transition-state theory on r2SCAN+rVV10 run on amorphous SiO₂ surface with an OH density of 4.1 nm⁻², reaction O-H* + Hf(NMe2)4 → O-Hf(NMe2)3* + HNMe2 (Hf(NMe2)4 = tetrakis(dimethylamido)hafnium) at a full inhibitor layer of trimethoxy(propyl)silane (bound by Si(nPr)(OMe)3 + H* → SiC5H13O2* + CH4O; 2.8 per nm²), surface cell area 1.45 nm², p = 10 Pa (remark: not checked against measurements; from a constrained structure, not a true saddle; one patch of a glass that a learned potential made; the slab has a lower form; with estimated vibrations) finished: Arrhenius activation energy of the reaction from the adsorbed state (250 °C) = 2.22 eV, log10 of the prefactor of the reaction from the adsorbed state in s⁻¹ (250 °C) = 9.9, log10 of the rate constant of the reaction from the adsorbed state in s⁻¹ (250 °C) = -11.4, log10 of the reaction probability per collision (250 °C) = -25.1
transition-state theory on rev-vdW-DF2//r2SCAN+rVV10 run on clean (0001) facet of Ru, reaction RuO4 → RuO3* + O* at a full inhibitor layer of pivalic acid (bound by tBuCOOH → C5H9O2* + ½ H2; 3.8 per nm²), surface cell area 1.57 nm², p = 10 Pa (remark: not checked against measurements; from a constrained structure, not a true saddle; its electronic state is in doubt; the inhibitors move aside, over an unknown barrier; with estimated vibrations) finished: Arrhenius activation energy of the reaction from the adsorbed state (250 °C) = 0.08 eV, log10 of the rate constant of the reaction from the adsorbed state in s⁻¹ (250 °C) = 12.4, log10 of the reverse rate constant in s⁻¹ (250 °C) = 4.0, log10 of the reaction probability per collision (250 °C) = 0.0
transition-state theory on ωB97M-V//r2SCAN+rVV10 run on a-Si₃N₄ with 4.3 NH₂/nm² and 4.3 NH/nm², reaction N-H* + Hf(NMe2)4 → N-Hf(NMe2)3* + HNMe2 (Hf(NMe2)4 = tetrakis(dimethylamido)hafnium) at a full inhibitor layer of 1,2,4-triazole (bound by triazole + NH2* → C2H2N3* + NH3; 3.4 per nm²), less one molecule per cell,, surface cell area 1.16 nm², p = 10 Pa (remark: not checked against measurements; its edge-sharing tetrahedra may be unusually reactive; one patch of a glass that a learned potential made; the slab has a lower form; with estimated vibrations) finished: Arrhenius activation energy of the reaction from the adsorbed state (250 °C) = 1.34 eV, log10 of the rate constant of the reaction from the adsorbed state in s⁻¹ (250 °C) = 0.2, log10 of the reverse rate constant in s⁻¹ (250 °C) = 12.5, log10 of the reaction probability per collision (250 °C) = -7.7
transition-state theory on r2SCAN+rVV10 run on clean (110) facet of W, reaction HfCp(NMe2)3 → C11H22HfN3* + H* (by C-H scission; HfCp(NMe2)3 = (cyclopentadienyl)tris(dimethylamido)hafnium) at a full inhibitor layer of pyridine (bound by pyridine → C5H4N* + ½ H2; 4.7 per nm²), less one molecule per cell,, surface cell area 1.48 nm², p = 10 Pa (remark: not checked against measurements; the inhibitors move aside, over an unknown barrier; with estimated vibrations) finished: Arrhenius activation energy of the reaction from the adsorbed state (250 °C) = 1.18 eV, log10 of the prefactor of the reaction from the adsorbed state in s⁻¹ (250 °C) = 8.2, log10 of the rate constant of the reaction from the adsorbed state in s⁻¹ (250 °C) = -3.1, log10 of the reaction probability per collision (250 °C) = -12.4
transition-state theory on ωB97M-V//r2SCAN+rVV10 run on amorphous Al₂O₃ with 7.2 OH sites per square nanometer on which Ru(dmbd)(CO)₃ has released CO to leave adsorbed Ru(dmbd)(CO)₂, reaction Ru(dmbd)(CO)2* + H2 → Ru(dmbd)(CO)2(H2) (which leaves the surface), surface cell area 1.11 nm², p = 10 Pa (remark: not checked against measurements; one patch of a glass that a learned potential made; the slab has a lower form) finished: Arrhenius activation energy of the reaction from the adsorbed state (250 °C) = 0.73 eV, log10 of the rate constant of the reaction from the adsorbed state in s⁻¹ (250 °C) = 4.9, log10 of the reverse rate constant in s⁻¹ (250 °C) = 8.0, Arrhenius activation energy of desorption of the gaseous product (250 °C) = 0.69 eV, log10 of the rate constant of desorption of the gaseous product in s⁻¹ (250 °C) = 11.4, log10 of the reaction probability per collision (250 °C) = -7.4
transition-state theory on ωB97M-V//r2SCAN+rVV10 run on amorphous HfO₂ surface with an OH density of 6.7 nm⁻², reaction O-H* + EtI → O-C2H5* + HI (EtI = iodoethane), surface cell area 1.19 nm², p = 10 Pa (remark: r2SCAN+rVV10 missed its lab check on sticking probabilities; one patch of a glass that a learned potential made; the saddle may be that of another motion) finished: Arrhenius activation energy of the reaction from the adsorbed state (250 °C) = 1.27 eV, log10 of the rate constant of the reaction from the adsorbed state in s⁻¹ (250 °C) = -0.2, log10 of the reverse rate constant in s⁻¹ (250 °C) = 6.8, log10 of the reaction probability per collision (250 °C) = -8.6
transition-state theory on optB88-vdW//r2SCAN+rVV10 run on clean (111) facet of Cu, reaction RuO4 → RuO3* + O* at a full inhibitor layer of butylamine (bound by BuNH2 → C4H10N* + ½ H2; 6.1 per nm²), less one molecule per cell,, surface cell area 1.48 nm², p = 10 Pa (remark: not checked against measurements; from a constrained structure, not a true saddle; with estimated vibrations) finished: Arrhenius activation energy of the reaction from the adsorbed state (250 °C) = 0.80 eV, log10 of the rate constant of the reaction from the adsorbed state in s⁻¹ (250 °C) = 5.5, log10 of the reverse rate constant in s⁻¹ (250 °C) = 12.5, log10 of the forward rate per site in s⁻¹, ignoring the reverse reaction (250 °C) = 4.2
transition-state theory on rev-vdW-DF2//r2SCAN+rVV10 run on clean TiN(100), reaction W(CO)6 → W(CO)5* + CO*, surface cell area 1.16 nm², p = 10 Pa (remark: this method missed its lab check on sticking probabilities) finished: Arrhenius activation energy of the reaction from the adsorbed state (250 °C) = 0.52 eV, log10 of the rate constant of the reaction from the adsorbed state in s⁻¹ (250 °C) = 8.6, log10 of the reverse rate constant in s⁻¹ (250 °C) = 8.0, log10 of the forward rate per site in s⁻¹, ignoring the reverse reaction (250 °C) = 3.6
transition-state theory on r2SCAN+rVV10 run on p(2×2) asymmetric-dimer structure of clean Si(100), reaction GeH4 → GeH3* + H*, surface cell area 1.18 nm², p = 10 Pa (remark: this method missed its lab check on sticking probabilities; a lower path may exist) finished: Arrhenius activation energy of the reaction from the adsorbed state (250 °C) = 0.33 eV, log10 of the prefactor of the reaction from the adsorbed state in s⁻¹ (250 °C) = 12.3, log10 of the rate constant of the reaction from the adsorbed state in s⁻¹ (250 °C) = 9.2, log10 of the reverse rate constant in s⁻¹ (250 °C) = -8.5, log10 of the reaction probability per collision (250 °C) = -1.9